DFT results

At the PET-OMat-S (machine-learned potential) level, Na₂SnSeTe (space group P2₁/m) shows a ΔH_f of -0.73 eV per atom.